First-principles data

transition-state theory on r²SCAN+rVV10 predicts that the reaction [C2H5O]* + Hf(NEtMe)4 → NEtMe* + [C2H5O]Hf(NEtMe)3 (Hf(NEtMe)4 = tetrakis(ethylmethylamido)hafnium) at a full inhibitor layer of ethanol (bound by EtOH → C2H5O* + ½ H2; 5.7 per nm²), less one molecule per cell, on clean (0001) surface of ruthenium (1.57 nm² cell, gas at 10 Pa) (remark: not checked against measurements; an unconfirmed saddle; the separated products may be too high; the top may be a constrained point on the way into the layer; with estimated vibrations) has a log10 of the net rate per site in s⁻¹ at 150 °C, for this reaction in the absence of competing ones of -13.5, a log10 of the net rate per site in s⁻¹ at 250 °C, for this reaction in the absence of competing ones of -12.3 and a log10 of the net rate per site in s⁻¹ at 350 °C, for this reaction in the absence of competing ones of -11.4.
transition-state theory on HSE06-D3(BJ)//r²SCAN+rVV10 gives the reaction O-H* + HfCpCl3 → O-Hf(C5H5)Cl2* + HCl (HfCpCl3 = trichloro(cyclopentadienyl)hafnium) at a full inhibitor layer of acetic acid (bound by AcOH + OH* → C2H3O2* + H2O; 3.4 per nm²), less one molecule per cell, on amorphous SiO2 with 4.1 OH per nm² (1.45 nm² cell, gas at 10 Pa) (remark: not checked against measurements; one patch of a glass that a learned potential made; the slab has a lower form; with estimated vibrations) a log10 of the net rate per site in s⁻¹ at 150 °C, for this reaction in the absence of competing ones of 1.9, a log10 of the net rate per site in s⁻¹ at 250 °C, for this reaction in the absence of competing ones of 1.3 and a log10 of the net rate per site in s⁻¹ at 350 °C, for this reaction in the absence of competing ones of 1.0.
transition-state theory on HSE06-D3(BJ)//r²SCAN+rVV10 predicts that the reaction [C5H7O2]* + Ru(C6H6)(chd) → [C5H7O2]Ru(C6H6)* + chd (Ru(C6H6)(chd) = (benzene)(1,3-cyclohexadiene)ruthenium) at a full inhibitor layer of acetylacetone (enol) (bound by Hacac + NH2* → C5H7O2* + NH3; 3.4 per nm²) on a-Si3N4 surface bearing 4.3 NH2 groups and 4.3 NH groups per nm² (1.16 nm² cell, gas at 10 Pa) (remark: not checked against measurements; from a constrained structure, not a true saddle; its edge-sharing tetrahedra may be unusually reactive; one patch of a glass that a learned potential made; the products lie above the transition state; the slab has a lower form; with estimated vibrations) has a log10 of the net rate per site in s⁻¹ at 150 °C, for this reaction in the absence of competing ones of -32.3, a log10 of the net rate per site in s⁻¹ at 250 °C, for this reaction in the absence of competing ones of -25.8 and a log10 of the net rate per site in s⁻¹ at 350 °C, for this reaction in the absence of competing ones of -21.4.